First-principles data

[HSE06-D3(BJ)//r2SCAN+rVV10] α-cristobalite SiO2(101) with 4.9 single silanols per nm², reaction O-Sn(NMe2)3* + OH → O-Sn(NMe2)2(NMeCH2)* + H2O (hydrogen abstraction by a radical; following O-H* + Sn(NMe2)4 → O-Sn(NMe2)3* + HNMe2; the grafted Sn is bonded to one O of the surface), 1.63 nm² cell (remark: not checked against measurements): reaction energy (from the separated reactants to the separated products) = -1.23 eV, reaction energy (from the separated reactants to the separated products, at the best site found) = -1.45 eV, reaction energy (from the separated reactants to the adsorbed products, before desorption) = -1.66 eV, desorption energy of the gaseous product = 0.43 eV
[optB88-vdW on rev-vdW-DF2 geometries] bare TiN(100), ordered monolayer of the alkyne C14H26 (R-C≡CH → RCC* + ½ H2, R = dodecyl), 3.2 molecules per nm², 2 per cell (remark: not checked against measurements; noisy by about 0.05 eV): work function of the uncoated surface = 3.19 eV
[LAK] Al, relaxed using the r2SCAN functional: ballistic conductance per area (across the (001) plane) = 1.44 ×10¹⁵ S/m², ballistic conductance per area (across the (110) plane) = 1.34 ×10¹⁵ S/m², ballistic conductance per area (across the (111) plane) = 1.37 ×10¹⁵ S/m²
[CCSD(T)//ωB97X-D3(BJ)] the gas-phase dissociative electron attachment e⁻ + CO(OH)2 → HOCO2 + H⁻, parent molecule: carbonic acid (remark: not checked against measurements): thermochemical threshold energy at 0 K = 4.00 eV
[r2SCAN+rVV10] pyrrole adsorbed on bare Rh(111), molecular adsorption, coverage 1.01 nm⁻² (remark: this method missed its lab check): adsorption energy (negative if bound) = -2.38 eV
[transition-state theory on optB88-vdW//r2SCAN+rVV10] bare W(110), reaction C4H10N* → C4H9* + HN* at a full inhibitor layer of butylamine (bound by BuNH2 → C4H10N* + ½ H2; 6.1 per nm²), 1.48 nm² cell (remark: r2SCAN+rVV10 missed its lab check on layers' densities and losses; with estimated vibrations): log10 of the rate constant of the forward reaction in s⁻¹ (250 °C) = 0.9
[GGA-PBEsol] a single Si adatom on monolayer 1T-HfS2 (remark: not checked against measurements): adsorption energy from the free atom (negative if bound) = -3.249 eV
[r2SCAN molecular dynamics] clean (111)-oriented platinum surface, one impact of a neutral 4 eV Xe atom, impact at 45° to the surface normal on a slab at 0 K, incoming line at perpendicular distances of 1.34 and 1.03 Å from two uppermost Pt atoms, depth positive below the highest host atom and negative above (remark: one trajectory, not a mean): kinetic energy of the slab (at 436.1 fs) = 0.80 eV, kinetic energy of the slab (at 478.1 fs) = 0.48 eV